Calculated properties

Crystal, Case, Method, Remark, "Electronic energy change of the reaction, ΔE [eV]", "ΔG_rxn (200 °C, each gas at 1 bar) [eV]", "ΔG_rxn (300 °C, each gas at 1 bar) [eV]", "ΔG_rxn (400 °C, each gas at 1 bar) [eV]"
reaction Pt(CH3)3Cp(g) + (CH3)3CNH2(g) → Pt(s) + CH3C(CH2)NH2(g) + 9/2 C2H4(g), -, RPBE//rev-vdW-DF2, "this method missed its lab check, putting depositions too far uphill", 1.15, -1.68, -2.22, -2.75
reaction Ir(MeCp)(chd)(g) + 9/2 CH3OH(g) → Ir(s) + 6 C2H4(g) + 9/2 HCHO(g), "chd: 1,3-cyclohexadiene", rev-vdW-DF2, "this method missed its lab check, putting depositions too far uphill", 5.79, 1.08, 0.25, -0.57
the reaction 7 Al(CH3CH(CH2)CH3)3(g) + Zr(N(CH3)2)4(g) → ZrAl3(s) + 4 Al(CH3CH(CH2)CH3)2(N(CH3)2)(g) + 13 CH3C(CH2)CH3(g) + 13/2 H2(g), -, optB88-vdW//rev-vdW-DF2, "this method missed its lab check, putting depositions too far uphill", 7.78, -4.59, -6.79, -9.00
reaction Cu(hfac)2(g) + 3 AlH3(N(CH3)3)(g) → CuAl(s) + 2 AlH2(hfac)(g) + 3 N(CH3)3(g) + 5/2 H2(g), hfac: hexafluoroacetylacetonate, r²SCAN+rVV10//rev-vdW-DF2, "this method missed its lab check, putting depositions too far uphill", -3.12, -5.53, -5.98, -6.44
reaction W(CH3)6(g) + 3 chd(g) → W(s) + 3 C6H6(g) + 6 CH4(g), "chd: 1,3-cyclohexadiene", optB88-vdW//rev-vdW-DF2, "this method missed its lab check, putting depositions too far uphill", -7.68, -10.73, -11.32, -11.91
the reaction NiCp(NO)(g) + 3/2 chd(g) → Ni(s) + 3/2 C6H6(g) + CpH(g) + 1/2 N2(g) + H2O(g), "chd: 1,3-cyclohexadiene", RPBE//rev-vdW-DF2, "this method missed its lab check, putting depositions too far uphill", -2.68, -3.76, -3.96, -4.17
reaction Cu(hfac)(vtms)(g) + 1/2 H2(g) → Cu(s) + Hhfac(g) + vtms(g), "Hhfac: hexafluoroacetylacetone (enol), hfac: hexafluoroacetylacetonate, vtms: vinyltrimethylsilane, SiC5H12", optB88-vdW//rev-vdW-DF2, "this method missed its lab check, putting depositions too far uphill", 0.07, -0.44, -0.55, -0.66
reaction Ti(N(CH3)2)3Cp(g) + 2 SiH3Cl(g) → TiSi2(s) + CpH(g) + 3 CH3NCH2(g) + 3 H2(g) + 2 HCl(g), -, RPBE//rev-vdW-DF2, "this method missed its lab check, putting depositions too far uphill", 4.43, -0.04, -0.85, -1.66